Calculated properties

Mo(CH3C(CH2)(CH3)N) adsorbed on Si-terminated tetragonal MoSi2(112) | rev-vdW-DF2 | minimum bond length from adsorbed-species molybdenum to surface silicon 2.48 Å | shortest adsorbate-surface Mo-Mo bond length 3.15 Å | minimum bond length from adsorbed-species carbon to surface silicon 1.93 Å | longest intra-adsorbate C-C bond length 1.57 Å | r(Mo–N) within the adsorbate 1.78 Å | r(C–N) within the adsorbate 1.44 Å
Mo(N(CH3)2)3 surface species on the Si-terminated (110) face of Mo5Si3 | rev-vdW-DF2 | minimum bond length from adsorbed-species molybdenum to surface silicon 2.52 Å | shortest adsorbate-surface Mo-Mo bond length 3.03 Å | minimum bond length from adsorbed-species carbon to surface molybdenum 2.66 Å | minimum bond length from adsorbed-species hydrogen to surface molybdenum 2.10 Å | minimum bond length from adsorbed-species nitrogen to surface molybdenum 2.20 Å | d_max(Mo-N) within the adsorbate 2.24 Å
Mo(cyclo[CCHCHCHCH])Cp adsorbed on Si-terminated Mo3Si(110) | rev-vdW-DF2 | minimum bond length from adsorbed-species molybdenum to surface silicon 2.49 Å | shortest adsorbate-surface Mo-Mo bond length 2.88 Å | minimum bond length from adsorbed-species carbon to surface molybdenum 2.35 Å | minimum bond length from adsorbed-species carbon to surface silicon 2.00 Å | d_max(Mo-C) within the adsorbate 2.37 Å | longest intra-adsorbate C-C bond length 1.50 Å